Calculations on Au on the Pd(100) seed (−2% strain, 0.5 ML/s deposition at 330 K) with PBE hop and exchange barriers with kinetic Monte Carlo yield a proportion of atoms entering the seed by place exchange of 0.0 %.